HISS+SOC run on CdTe (space group Pbca), (010) surface, 4.6 Å film finished: ionization energy = 6.18 eV; vs expt.: CdTe (F-43m): ionisation energy 5.7 eV
N12-SX run on ordered Sn0.25Si0.75(010) slab (space group Imm2, no. 44), 13.2-Å-thick slab passivated with hydrogen finished: electron affinity = 3.52 eV
HSE06 run on NaBeP(100) slab (space group P4/nmm, no. 129), 13.1 Å slab finished: computed band-gap energy = 2.00 eV
HSE06 run on fergusonite LuNbO4 (space group C2/c), S substituting for O (3-fold site), 1 in 16 finished: computed largest gap near E_F = 3.822 eV, computed E_gap (HOMO-LUMO) = 3.822 eV
GAM run on Sr3Pd8Au (space group C2/m, no. 12), v_Pd (q = 0) defect (6-fold site), cell size N_atoms = 36 finished: density of states N(E) averaged over approximately E_F ± 0.4 eV = 0.583 states/eV per atom
r2SCAN run on Ru2IrNiAl4 (space group Pmm2, no. 25) finished: a = 3.005 angstrom, cell parameter along the b axis = 4.144 angstrom, c = 8.325 angstrom, volumetric mass density = 8.986 g/cc, average nearest-neighbor distance = 2.527 angstrom, mean bond length at the Ir site for 14-fold coordination = 2.738 angstrom
PBEsol run on BaHfSe3(001) slab (space group Cmcm, no. 63), 7.8 Å slab finished: computed lowest direct band-gap energy E_dir = 1.158 eV
PET-OMat-S (machine-learned potential) run on ordered Ba0.5Sr0.5Au2(100) slab (space group Immm, no. 71), 4.7 Å slab finished: specific surface energy = 0.54 J/m²
TASK run on ordered SrSi0.75Ge0.25F (space group Pm, no. 6) finished: effective mass of electrons = 0.28 m₀
r2SCAN+D3(BJ) run on Ta2MoWS8 (space group Pmm2) finished: formation energy = -1.15 eV/atom
PET-OMAD-S (machine-learned potential) run on MgPb2SnTe4 (space group P2/m, no. 10), Li_i (q = 0) defect, pure-element reservoirs, 32-atom supercell finished: energy of formation = -0.67 eV
HSE06 run on ordered In0.25Al0.75P0.5As0.5(010) slab (space group Cm, no. 8), 4.0 Å slab finished: average nearest-neighbor distance = 2.350 angstrom, vertical distance between the film's topmost and bottommost nuclei = 2.697 angstrom, minimum distance between any two atoms = 2.285 angstrom
HSE06 run on SrUO4 (space group R-3m), N substituting for O (10-fold site), 1 in 16 finished: computed E_gap (HOMO-LUMO) = 1.788 eV, total spin magnetic moment of the cell = 1 μB, highest spin magnetic moment among all atomic sites = 0.723 μB
rev-vdW-DF2 run on Mn2Ge (space group Fmmm) finished: density of states N(E) averaged over approximately E_F ± 0.4 eV = 1.046 states/eV per atom, spin polarization near the Fermi level = -5.53 %, highest spin magnetic moment among all atomic sites = 3.039 μB
r2SCAN run on PtNi14Cu (space group Amm2, no. 38) finished: a = 8.157 angstrom, cell parameter along the b axis = 4.986 angstrom, c = 8.656 angstrom
HSE06 run on LiH2OCl (space group Pmma, no. 51), P_O defect, on 1 of 8 sublattice sites (remark: doubtful: it includes the strain energy of another functional's geometry) finished: energy of substitution = 5.64 eV
HSE06 run on CaZnP(110) slab (space group C2/m, no. 12), 3.7 Å slab finished: computed lowest direct band-gap energy E_dir = 1.251 eV
PBEsol run on Sc3Rh4Zn(10-10) slab (space group R-3m, no. 166), 6.4 Å slab finished: specific surface energy = 2.08 J/m²
r2SCAN run on ScTi3Co6Ni2 (space group R3m, no. 160) (remark: doubtful: the cell and its end members may not have kept one structure) finished: energy relative to the composition-weighted average of ScTi3Co8 and ScTi3Ni8 in their R3m forms = -88.60 meV per atom
HSE06 run on Sc5Ag4Zn (space group P4/mmm) finished: density of states N(E) averaged over approximately E_F ± 0.2 eV = 0.557 states/eV per atom
BEEF-vdW run on CoCuAl2 (space group Fm-3m), neutral Al-on-Co antisite, 32-atom cell finished: density of states N(E) averaged over approximately E_F ± 0.4 eV = 0.421 states/eV per atom
MACE-MPA-0 (machine-learned potential) run on Nb2GaC MAX phase (space group P63/mmc), Sn substituting for Ga, 1 in 8 finished: energy of substitution = 0.50 eV
r2SCAN run on Zr2IrZn(010) slab (space group P2_1/m, no. 11), 4.3 Å slab finished: specific surface energy = 1.81 J/m²
r2SCAN run on Hf4Zr2TiN7 (space group R3m, no. 160) finished: density of states N(E) averaged over approximately E_F ± 0.4 eV = 0.329 states/eV per atom
HSE06 run on In2PAs (space group R3m), S substituting for P (site 1 of 4), 1 in 12 (remark: doubtful: it includes the strain energy of another functional's geometry) finished: energy of substitution = 0.33 eV
PBEsol run on Rh2AsBi (space group P2_1/c, no. 14), As_Bi (q = 0) defect, cell size N_atoms = 32 finished: density of states N(E) averaged over approximately E_F ± 0.4 eV = 0.549 states/eV per atom
r2SCAN run on ordered Sn0.2Ge0.6Si0.2 (space group R3m, no. 160), Ga_Sn defect (site 1 of 2), on 1 of 6 sublattice sites finished: a = 4.066 angstrom, c = 50.40 angstrom, average nearest-neighbor distance at the 4-coordinate dopant site = 2.424 angstrom, volumetric strain based on volume per atom = -1.875 %
r2SCAN+rVV10 run on CdAs2 (space group I4_122, no. 98), Bi_Cd defect, on 1 of 8 sublattice sites finished: energy of substitution = 1.59 eV
PBEsol run on MnTe4 (space group P4/mcc, no. 124) (remark: not the ground state) finished: density of states N(E) averaged over approximately E_F ± 0.4 eV = 0.622 states/eV per atom, spin polarization near the Fermi level = 40.72 %, elastic tensor component C11 = 78.73 GPa, elastic tensor component C12 = 26.33 GPa, elastic tensor component C13 = 11.39 GPa, elastic tensor component C33 = 49.43 GPa
r2SCAN+D3(BJ) run on WVS4 (space group P-3m1, no. 164), Sc_V defect, on 1 of 6 sublattice sites finished: energy of substitution = -0.37 eV
r2SCAN+D3(BJ) run on Ca2Al2Se5 (space group P-3m1, no. 164) finished: a = 4.000 angstrom, c = 16.65 angstrom
r2SCAN run on AgCd2AlS4 (space group I-42m, no. 121) finished: volume per atom = 23.3 Å³ per atom